DFT results

crystal; symmetry; case; method; remark; result
α-cristobalite SiO2(101) with 4.9 F per nm²; -; etch step (*O)3SiF + ClF3(g) → (*O)2SiF2 + *OClF2 (ClF3 breaking the Si-O back bond), 1.63 nm² cell; HSE06-D3(BJ)//r2SCAN+rVV10 with a CCSD(T) cluster correction; "r2SCAN+rVV10 missed its lab check on barriers; a lower path may exist; other bonds change too"; reverse activation energy 0.43 eV
dissociation of Mo(CO)⁺ into Mo⁺ and CO in the gas phase; -; -; ωB97M-V//ωB97X-D3(BJ); not checked against measurements; D(0 K) 1.06 eV
isolated system of one neutral niobium atom and one neutral iridium atom; -; different orbitals for different spins, lowest state found; scalar-relativistic r2SCAN; -; "S² expectation value at an internuclear distance of 1.4 Å 2.01; S² expectation value at an internuclear distance of 1.5 Å 2.01; S² expectation value at an internuclear distance of 1.6 Å 2.01; S² expectation value at an internuclear distance of 1.8 Å 2.01; S² expectation value at an internuclear distance of 2 Å 2.03"
dissociation of adsorbed CH₃NHCH into adsorbed CH₃NHC and H on Ni(111); -; -; rev-vdW-DF2; this method missed its lab check; Ea from the adsorbed reactant 0.16 eV
gaseous GeCl3(OSiH3)⁻; -; doublet, anion of: trichloro(siloxy)germane; ωB97X-D3(BJ); -; "max. Hirshfeld spin on any one Cl atom 0.22; Hirshfeld spin population on the siloxo ligand 0.03"
InGaZnO₄ (IGZO); #10; v_Zn defect, no cation disorder, net spin moment per supercell 1 μB in charge state -1 and 0 μB in charge state -2; HISS; "one charge is never the lowest (negative U); such values missed their lab check"; "lattice relaxation energy in charge state -1, starting from the relaxed structure of charge state -2 1.18 eV; Huang–Rhys factor on the q = -1 potential energy surface, starting from the q = -2 structure 34; effective vibrational energy ħΩ of the charge -1 state along the -1/-2 configuration coordinate 30 meV; lattice relaxation energy in charge state -2, starting from the relaxed structure of charge state -1 1.32 eV; Huang–Rhys factor on the q = -2 potential energy surface, starting from the q = -1 structure 34; effective vibrational energy ħΩ of the charge -2 state along the -1/-2 configuration coordinate 35 meV"
the reaction MoCl5* → MoCl4* + Cl* on Mo(110) precovered with 5.3 Cl per nm²; -; 1.12 nm² cell; harmonic transition-state theory on r2SCAN+rVV10//rev-vdW-DF2; "the same calculation in rev-vdW-DF2 missed its lab check on clean surfaces' barriers; the layer rearranges into a higher form than its reference, and a lower one may exist; it may split as it lands; the barrier may be too low, as DFT didn't follow the whole path"; "lg(k_fwd/s⁻¹) at 200 °C 7.9; lg(k_fwd/s⁻¹) at 300 °C 8.7; lg(k_fwd/s⁻¹) at 400 °C 9.2; log10 of the reverse reaction rate per site in s⁻¹ at unit coverages and 300 °C -1.7"
gaseous BF3; -; name: boron trifluoride; ωB97M-V//ωB97X-D3(BJ); "not checked against measurements; the ion is at best metastable"; "AEA -0.58 eV; vertical photodetachment energy of the anion 0.88 eV"
amorphous Si3N4 with 4.3 NH2 and 4.3 NH per nm²; -; "reaction Mo(CO)6 → MoC6O6(NH2)* (in which the surface's Si-N bond parts, with what it took from the surface in brackets) at a full inhibitor layer of hexafluoroacetylacetone (enol) (bound by Hhfac + NH2* → C5HO2F6* + NH3; 1.7 per nm²), 1.16 nm² cell"; ωB97M-V//r2SCAN+rVV10; "not checked against measurements; its edge-sharing tetrahedra may be unusually reactive; one patch of a glass that a learned potential made; the slab has a lower form"; "ΔETS (vs. separated reactants) 1.44 eV; activation barrier relative to the adsorbed state 1.93 eV; shift of the transition-state energy by the inhibitor, inhibited less uninhibited surface, each at its best site 0.27 eV; energy of the adsorbed products relative to the separated reactants 0.07 eV"
CH2CC adsorbed on Mo/N-terminated β-Mo2N(001); -; -; rev-vdW-DF2; "this method missed its lab check; the program warned about an electronic state"; E_form using CH₄ gas and H₂ gas as references 2.46 eV
the reaction Ti(CH3)2Cl2* → Ti(CH3)Cl2* + CH3* on Al-terminated Al3Ti(110); -; -; harmonic transition-state theory on r2SCAN+rVV10//rev-vdW-DF2; "the same calculation in rev-vdW-DF2 missed its lab check on barriers; the saddle has no imaginary mode on a rigid slab"; "lg(k_fwd/s⁻¹) at 200 °C 8.0; lg(k_fwd/s⁻¹) at 300 °C 9.1; lg(k_fwd/s⁻¹) at 400 °C 9.8"
the reaction SiH2OCH3* → SiHOCH3* + H* on Si-terminated NbSi2(10-12); -; -; RPBE//rev-vdW-DF2; "not checked against measurements; the surface itself rearranges"; ΔE_rxn (species adsorbed separately) -0.29 eV
isolated slab of 5 cation layers cleaved from bulk Fm-3m fluorite CeO₂ parallel to (111); -; H₂O adsorbed on both faces, 5 per 51 Å² on each; r2SCAN+rVV10; "not checked against measurements; some molecules are loosely bound and turn easily; sensitive to the arrangement of H; the k-mesh can miss a band edge"; "IP (average of both sides) 6.20 eV; electron affinity E_vac − EC (avg. of both sides) 4.10 eV; calculated band-gap energy (counting any surface states) 2.10 eV"
HNEt2 adsorbed on Si(100)-(2×1), with one OH and one H on each dimer, and every OH on the same side of the row; -; molecularly adsorbed at 0.85 per nm²; rev-vdW-DF2//r2SCAN+rVV10; not checked against measurements; adsorption energy, negative when adsorption is favourable -0.92 eV
the gas-phase reaction Mo(cyclo[CH2CHCHCHCHCHCH])(CO)2 + SiF(OH)(OSiH3)2 → MoH(cyclo[CH2CHCHCHCHCHCH])(OSiF(OSiH3)2)(CO)2; -; "second reactant: a molecular model of a silanol beside a fluoride; surface modeled: silica"; PW6B95-D3(BJ)//ωB97X-D3(BJ); not checked against measurements; enthalpy of the singlet transition state relative to the separated reactants at 298 K -14.3 kJ mol⁻¹
Gd-doped wurtzite AlN with Gd on 41.7% of cation sites; -; fully relaxed Al₂₈Gd₂₀N₄₈ supercell, one special quasi-random structure; DFT (LDA); -; "static dielectric tensor component ε11 = ε22 at constant strain (3 ∥ c) 11.87; clamped static relative permittivity along the c axis 14.66"
gas-phase reaction WOCl4 + H2 → W(O)HCl3 + HCl; -; -; ωB97M-V//PBE0-D3(BJ); not checked against measurements; "apparent enthalpy barrier of the single step at 298 K, relative to infinitely separated reactants 158.4 kJ mol⁻¹; ΔG‡ (298 K, 1 bar), one step, relative to separated reactants 190 kJ mol⁻¹; ΔG‡ (500 K, 1 bar), one step, relative to separated reactants 214 kJ mol⁻¹; ΔG‡ (700 K, 1 bar), one step, relative to separated reactants 238 kJ mol⁻¹"
bare C54-TiSi2(001); -; C atom (bonded to H and 2 C, and to Ti of the surface) of intact adsorbed pyridine, coverage 0.64 per nm²; r2SCAN+rVV10; "the thin slab distorts; the surface is metastable, as it has a lower form"; "d_C-H 1.09 angstrom; d_min(C–C) 1.36 angstrom; upper end of the C–C bond-length range 1.49 angstrom; C–Ti(surf) bond length 2.53 angstrom; vertical offset Δz from the highest non-H atom of the pre-adsorption surface 2.3 angstrom"
Sn_Si defect 0.6 Å beneath the Ni-terminated (100) surface of δ-Ni₂Si; -; lattice constants ordered b < a < c, tin displaced from the site upon relaxation; r2SCAN+rVV10 on rescaled rev-vdW-DF2 geometries; "the same calculation in rev-vdW-DF2 missed its lab check on pure metals; the clean slab may be magnetic"; impurity formation energy E_form for Sn in place of Si, relative to the elemental solids α-Sn and Si 0.46 eV
Cl atom adsorbed on bare InAs(110); -; θ = 0.64 nm⁻²; rev-vdW-DF2//r2SCAN+rVV10; "the same calculation in r2SCAN+rVV10 missed its lab check; a self-trapped state could be lower; the gap nearly closes, so it's sensitive to the cell and method"; "adsorption energy, negative when adsorption is favourable -2.56 eV; binding energy relative to ½ Cl₂ (negative = more stable than ½ Cl₂) -1.14 eV"
the aqueous cleavage of the Si-Si bond of Si(SiH3)(OH)2-SiH3 (a cluster model of silicon) by F⁻; -; 3 further explicit waters, etchant at 1 mol/L, associative path; ωB97M-V/SMD//B3LYP-D4; this method missed its lab check; "Gibbs free energy of the reactant complex relative to the separated reactants at 25 °C 16.5 kJ mol⁻¹; Gibbs free energy of the first transition state (Si-F bond formation) relative to the separated reactants at 25 °C 39.1 kJ mol⁻¹; ΔG of the first intermediate (adduct) vs. separated reactants at 25 °C 26.0 kJ mol⁻¹; relative Gibbs energy of TS2 (Si-Si cleavage, 25 °C, separated reactants = 0) 42.4 kJ mol⁻¹; ΔG of the second intermediate vs. separated reactants (bond broken, new group bound to the center, 25 °C) 21.9 kJ mol⁻¹; Gibbs free energy of TS3 (H transfer) relative to the separated reactants at 25 °C 24.2 kJ mol⁻¹"
Al grown pseudomorphically on Ir(100); -; -; r2SCAN+rVV10; -; in-plane biaxial strain relative to the film's own bulk fcc (100) (positive = tensile) -3.9 %
CuAl₂ (copper dialuminide); #140; Ga_Al defect; LAK + defect scattering theory; not checked against measurements; average residual resistivity per at.% over crystal directions, dilute limit 0.328 μΩ cm per at.%
wet chemical oxidation of the Ge-Si bond in SiGe (cluster model Ge(SiH₃)F₂-SiH₃) by aqueous H₂O₂; -; 3 additional explicit water molecules, 1 M etchant, stepwise oxidation; LC-ωPBE-D3(BJ)/SMD//B3LYP-D4; "this method missed its lab check; a structure keeps a stray imaginary mode"; Gibbs energy ΔG of the post-reactive complex relative to the reactants at infinite separation (25 °C) -426.9 kJ mol⁻¹
W(110) at a terrace loading of 0.9 F/nm²; -; etch step *W + *F → WF(g) (the W is an adatom, and takes F from the terrace), lateral cell area of 1.13 nm²; rev-vdW-DF2//r2SCAN+rVV10; "not checked against measurements; a structure isn't fully relaxed; the open-shell product is less sure"; energy to desorb the gaseous product 6.74 eV
interstitial N₂ molecule in a-InGaO with In:Ga = 2:1; -; next to a void, where at charge 0 it settles as molecular N₂, both N atoms lacking metal bonds, Fermi level at the bottom of the conduction band, N₂ gas as the reference state; HSE06 (relaxed in HSE06); "a learned potential made the glass; not checked against measurements; without dispersion; one site in one model; the glass itself moved as HSE06 relaxed it"; formation energy of the defect in the 0 charge state 2.57 eV
Ti grown pseudomorphically on Mg(0001); -; -; r2SCAN+rVV10; -; in-plane biaxial strain relative to the film's own bulk hcp (0001) (positive = tensile) 8.5 %
free-standing SnO₂ in the rutile structure (P42/mnm, (101) slab, thickness = 6 cation layers); -; HCl adsorbed on both faces, 1 per 27 Å² on each; r2SCAN on r2SCAN+rVV10 geometries; not checked against measurements; "specific surface energy (mean of both faces, relative to the crystal and free HCl at 0 K) 0.51 J m-2; total energy referenced to the bulk P42/mnm rutile phase and isolated HCl molecules (T = 0 K) 143.0 meV per cation; ΔE per adsorbed HCl with respect to the clean film (negative when adsorption is favored) -2.066 eV"
the aqueous cleavage of the Ga-P bond of Ga(OH)2(H2O)-PH2 (a cluster model of GaP) by HF; -; 6 further explicit waters, etchant at 1 mol/L, a path on which the metal first binds the new group; ωB97M-V/SMD//B3LYP-D4; "this method missed its lab check; the change with temperature is unreliable; the metal has fewer neighbors than in many solids, so may react far more easily than its film; the metal may hold too few waters; ωB97M-V's barriers on metals are below measured ones"; "largest free energy barrier at 80 °C measured from the reactants or any preceding minimum 72.4 kJ mol⁻¹; log10 of the reaction rate per bond in 1/s from the Eyring equation at 80 °C with 1 M etchant 2.2"
near-interfacial V_O in an amorphous SiO₂/InGaZnO₄ bilayer, both layers amorphous; -; 1.2 Å into the amorphous InGaZnO4 from interface 2, total charge +1, reaction: H in the O vacancy → the vacancy + H on a nearby anion; HISS; "one path at one site in one model; the products have a lower arrangement; not checked against measurements"; "reverse activation energy 0.91 eV; reaction energy ΔEr (EFS − EIS) 0.14 eV"
tetragonal (P42/nmc) ZrO₂ doped with Sn on 6.25% of the cation sites, plus uncompensated vacancies on 1.56% of the O sites; -; fully relaxed Zr₃₀Sn₂O₆₃ supercell, one special quasi-random structure; r2SCAN+rVV10; -; "mean Bader charge on Sn atoms 2.02 e; mean Bader charge on Zr atoms 2.69 e; mean Bader charge on O atoms -1.35 e"
hcp Ru(0001) / 1 atomic plane of bcc Ta(110) / hcp Ru(0001) junction; -; layers named in order from the bottom, domain matching 11:9:11 in surface cells, strain within 0.1%, close-packed rows offset in azimuth by 5° then 5° relative to the preceding layer; DFT (r2SCAN); an idealized interface; "interlayer distance between Ta and the upper Ru 2.24 angstrom; minimum Ta–Ru distance between the Ta and the top Ru 2.56 angstrom"